Computed values

With harmonic transition-state theory on r2SCAN+rVV10//rev-vdW-DF2, we obtain for the reaction cyclo[C(CH3)CCCHCH(O)]* + O* → cyclo[C(CH2)CCCHCH(O)]* + OH* on Ir(100) (remark: the same calculation in rev-vdW-DF2 missed its lab check on barriers) a log₁₀(k_1/s⁻¹), forward step, per site with θ = 1 for each adsorbed reactant, T = 200 °C of 2.7, a log₁₀(k_1/s⁻¹), forward step, per site with θ = 1 for each adsorbed reactant, T = 300 °C of 4.4, a log₁₀(k_1/s⁻¹), forward step, per site with θ = 1 for each adsorbed reactant, T = 400 °C of 5.7 and a log10 of the reverse reaction rate per site in s⁻¹ at unit coverages and 300 °C of 3.3. With harmonic transition-state theory on RPBE//rev-vdW-DF2, we obtain for the reaction Rh(CH2CHCH2)(CO)2* → Rh(CH2CHCH2)(CO)* + CO* on Rh(211) precovered with 11.2 H per nm² (1.07 nm² cell) (remark: may be too fast, as any rise to the separated fragments isn't counted) a log10 k_fwd (s⁻¹) at 200 °C of 11.0, a log10 k_fwd (s⁻¹) at 300 °C of 11.4, a log10 k_fwd (s⁻¹) at 400 °C of 11.6 and a common logarithm of the reaction probability per surface collision from the gas phase at 300 °C, layer blocking not included of 0.0. With harmonic transition-state theory on RPBE//rev-vdW-DF2, we obtain for the dissociation of adsorbed HCHO into adsorbed HCO and H on Ru(0001) with 1.3 preadsorbed ethylbenzene molecules per nm² (1.59 nm² cell, PhEt: ethylbenzene) a log10 k_fwd (s⁻¹) at 200 °C of 12.6, a log10 k_fwd (s⁻¹) at 300 °C of 12.7 and a log10 k_fwd (s⁻¹) at 400 °C of 12.7. Calculations on the reaction AlH3(N(CH3)3)* → AlH3* + N(CH3)3* on Mo(110) precovered with 8.0 Cl per nm² (1.12 nm² cell) with harmonic transition-state theory on RPBE//rev-vdW-DF2 (remark: the layer rearranges into a higher form than its reference, and a lower one may exist; it may split as it lands; the barrier may be too high, as the path starts above the reactants' lowest state; only an estimate, as no saddle converged; may be too fast, as any rise to the separated fragments isn't counted) yield a log10 k_fwd (s⁻¹) at 200 °C of -1.0, a log10 k_fwd (s⁻¹) at 300 °C of 1.8 and a log10 k_fwd (s⁻¹) at 400 °C of 3.7. Calculations on the reaction SiCl2N(C(CH3)(NCH3))(CH3)* → SiClN(C(CH3)(NCH3))(CH3)* + Cl* on Ni/Si-terminated NiSi(010) (axes b < a < c) with harmonic transition-state theory on rev-vdW-DF2 (remark: this method missed its lab check on barriers) yield a log10 k_fwd (s⁻¹) at 200 °C of 11.7, a log10 k_fwd (s⁻¹) at 300 °C of 11.8, a log10 k_fwd (s⁻¹) at 400 °C of 12.0 and a log10 of the reverse reaction rate per site in s⁻¹ at unit coverages and 300 °C of 8.0. With harmonic transition-state theory on optB88-vdW//rev-vdW-DF2, we obtain for Ni(tmeda)Cl2(ads) + AlH2(ads) → Ni(tmeda)Cl(ads) + AlH2Cl(ads) on NiAl(100) with Al termination (tmeda: tetramethylethylenediamine) (remark: the same calculation in rev-vdW-DF2 missed its lab check on barriers; the barrier may be too low, as DFT didn't follow the whole path; the barrier may be far too high, as the path may not begin at the reactant's lowest pose) a log₁₀(k_1/s⁻¹), forward step, per site with θ = 1 for each adsorbed reactant, T = 200 °C of 4.9, a log₁₀(k_1/s⁻¹), forward step, per site with θ = 1 for each adsorbed reactant, T = 300 °C of 6.5, a log₁₀(k_1/s⁻¹), forward step, per site with θ = 1 for each adsorbed reactant, T = 400 °C of 7.6 and a log10 of the reverse reaction rate per site in s⁻¹ at unit coverages and 300 °C of 5.9.